Simulation summary

* NH₃* → NH₂* + H* step on the (211) facet of Rh precovered with 1.7 hfac per nm², 1.78 nm² cell, hfac: hexafluoroacetylacetonate: rev-vdW-DF2 (remark: this method missed its lab check on clean surfaces' barriers; the layer has a lower arrangement that the search missed; the search may have missed a lower arrangement of the layer) Ea from the adsorbed reactant 1.16 eV, reverse activation energy relative to the separately adsorbed products 1.14 eV
* the reaction N2H4* → NH2NH* + H* on Ir(211) precovered with 12.8 F per nm², 1.09 nm² cell: r²SCAN+rVV10//rev-vdW-DF2 (remark: the same calculation in rev-vdW-DF2 missed its lab check on clean surfaces' barriers; the layer rearranges into a higher form than its reference, and a lower one may exist) Ea from the adsorbed reactant 1.88 eV
* bond-breaking step HCOOH* → COOH* + hydrogen adatom on ruthenium (0001) with a preadsorbed CO density of 5.9 nm⁻², surface cell area 1.02 nm²: rev-vdW-DF2 (remark: this method missed its lab check on clean surfaces' barriers; the barrier may be too high, as the path starts above the reactants' lowest state) Ea from the adsorbed reactant 0.55 eV, reverse activation energy relative to the separately adsorbed products 1.20 eV, transition-state energy relative to that on the clean surface, both referenced to the gas phase 0.12 eV